Computed values

| formula | case | method | remark | ΔE<sub>B</sub>(O 1s, initial state) with respect to the pristine-film O average [eV] | initial-state O 1s core-level binding energy shift relative to the same atom in the defect-free structure [eV] |
|---|---|---|---|---|---|
| amorphous 4:1:1 indium-gallium-zinc oxide | O atom (bonded to 2 In and 1 Ga; 2.55 Å from the defect) at interstitial H (charge -1; as H on metal; nearest metals In at 1.9 Å, Zn at 2.0 Å, In at 2.0 Å, Ga at 3.2 Å and In at 3.5 Å) | r2SCAN | not checked against measurements; a learned potential made the glass; usually not the lowest form at this charge; without the cell's charged background, about 0.2 eV higher per unit of positive charge; with the core hole its sign may differ | -0.15 | -0.20 |
| amorphous phase of InGaZnO<sub>4</sub> (270 K/ps quench) | O atom (bonded to 2 In and 1 Zn; 3.73 Å from the defect) at interstitial H (charge +1; as a hydroxyl; nearest metals Zn at 2.4 Å, Zn at 2.6 Å, In at 2.7 Å, Ga at 3.0 Å and In at 3.0 Å) | r2SCAN | not checked against measurements; a learned potential made the glass; includes a lasting rearrangement of the glass; without the cell's charged background, about 0.2 eV higher per unit of positive charge; with the core hole its sign may differ | -0.48 | 0.07 |
| non-crystalline Ga-Zn oxide of metal composition Ga:Zn = 5:1 | O atom (bonded to 2 Ga and 1 Zn; 3.12 Å from the defect) at interstitial H (charge +1; as a hydroxyl; nearest metals Zn at 2.4 Å, Ga at 2.6 Å, Ga at 2.6 Å, Zn at 2.8 Å and Zn at 2.8 Å) | r2SCAN | not checked against measurements; a learned potential made the glass; without the cell's charged background, about 0.2 eV higher per unit of positive charge; with the core hole its sign may differ | -0.36 | 0.10 |
| amorphous 2:2:1 indium-gallium-zinc oxide | O atom (bonded to 2 In and 1 Ga; 3.82 Å from the defect) at interstitial H (charge +1; as a hydroxyl; nearest metals Ga at 2.4 Å, In at 2.5 Å, Ga at 2.7 Å, Ga at 2.8 Å and In at 3.2 Å) | r2SCAN | not checked against measurements; a learned potential made the glass; without the cell's charged background, about 0.2 eV higher per unit of positive charge; with the core hole its sign may differ | -0.47 | 0.15 |
| non-crystalline In-Zn oxide of metal composition In:Zn = 1:2 | O atom (bonded to 2 In and 2 Zn; 3.81 Å from the defect) at an O vacancy (charge 0; the missing O was bonded to 2 In and 2 Zn; nearest metals In at 1.5 Å, Zn at 1.9 Å, In at 2.6 Å, Zn at 3.0 Å and Zn at 3.0 Å) | r2SCAN | not checked against measurements; a learned potential made the glass; with the core hole its sign may differ | 0.02 | -0.08 |
| amorphous 5:1:3 indium-gallium-zinc oxide | O atom (bonded to 1 Ga and 3 Zn; 3.01 Å from the defect) at an O vacancy holding one H (charge +1; as H on metal; the missing O was bonded to 1 Ga and 2 Zn; nearest metals Ga at 1.9 Å, Zn at 2.0 Å, Zn at 2.3 Å, In at 3.0 Å and Ga at 3.4 Å) | r2SCAN | not checked against measurements; a learned potential made the glass; without the cell's charged background, about 0.2 eV higher per unit of positive charge; with the core hole its sign may differ | 0.71 | 0.14 |
| amorphous In-Ga-Zn oxide (In:Ga:Zn = 3:1:1) | O atom (bonded to 2 In and 1 Ga; 2.56 Å from the defect) at an O vacancy holding one H (charge -1; as H on metal; the missing O was bonded to 3 In; nearest metals In at 1.8 Å, In at 1.9 Å, In at 2.1 Å, Ga at 3.5 Å and In at 3.7 Å) | r2SCAN | not checked against measurements; a learned potential made the glass; it may ionize in a larger cell; metals trap two of the electrons, and in HSE06 such forms are almost never as stable as charge +1; without the cell's charged background, about 0.2 eV higher per unit of positive charge; with the core hole its sign may differ | 0.06 | 0.00 |
| amorphous In-Ga-Zn oxide (In:Ga:Zn = 2:1:1) | O atom (bonded to 3 In; 3.94 Å from the defect) at an O vacancy holding one H (charge -1; as H on metal; the missing O was bonded to 1 In, 1 Ga and 1 Zn; nearest metals In at 2.2 Å, In at 2.6 Å, Ga at 3.3 Å, Zn at 3.6 Å and Ga at 3.8 Å) | r2SCAN | not checked against measurements; a learned potential made the glass; it may ionize in a larger cell; metals trap two of the electrons, and in HSE06 such forms are almost never as stable as charge +1; includes a lasting rearrangement of the glass; without the cell's charged background, about 0.2 eV higher per unit of positive charge; with the core hole its sign may differ | -0.32 | -0.12 |
| amorphous In-Ga oxide (In:Ga = 3:1) | O atom (bonded to 4 In; 3.98 Å from the defect) (the lower in shift of 2 such) at an O vacancy holding two H (charge +2; as one H on metal and a hydroxyl; the missing O was bonded to 1 In and 2 Ga; nearest metals Ga at 1.7 Å, Ga at 2.2 Å, In at 2.4 Å, In at 3.2 Å and Ga at 3.4 Å) | r2SCAN | not checked against measurements; a learned potential made the glass; includes a lasting rearrangement of the glass; without the cell's charged background, about 0.2 eV higher per unit of positive charge; with the core hole its sign may differ | 0.01 | 0.12 |
| amorphous 1:4:1 indium-gallium-zinc oxide | O atom (bonded to 3 Ga; 2.95 Å from the defect) at interstitial H (charge +1; as a hydroxyl; nearest metals Ga at 2.5 Å, Ga at 2.5 Å, Ga at 2.7 Å, Ga at 2.7 Å and Ga at 2.8 Å) | r2SCAN | not checked against measurements; a learned potential made the glass; without the cell's charged background, about 0.2 eV higher per unit of positive charge; with the core hole its sign may differ | -0.18 | 0.36 |
| amorphous 1:1:2 indium-gallium-zinc oxide | O atom (bonded to 1 Ga and 3 Zn; to 1 In, 1 Ga and 1 Zn without the defect; 2.18 Å from the defect) at an O vacancy (charge +2; the missing O was bonded to 2 Ga and 1 Zn; nearest metals Zn at 1.9 Å, Ga at 2.2 Å, Zn at 2.5 Å, Zn at 2.6 Å and Ga at 2.9 Å) | r2SCAN | not checked against measurements; a learned potential made the glass; includes a lasting rearrangement of the glass; without the cell's charged background, about 0.2 eV higher per unit of positive charge; with the core hole its sign may differ | 0.24 | 0.69 |
| amorphous In-Ga-Zn oxide (In:Ga:Zn = 1:2:1) | O atom (bonded to 1 In and 2 Ga; 3.07 Å from the defect) at an O vacancy (charge 0; the missing O was bonded to 1 In and 2 Ga; nearest metals In at 1.6 Å, Ga at 1.7 Å, Ga at 2.1 Å, Ga at 3.5 Å and Ga at 3.7 Å) | r2SCAN | not checked against measurements; a learned potential made the glass; with the core hole its sign may differ | -0.10 | -0.30 |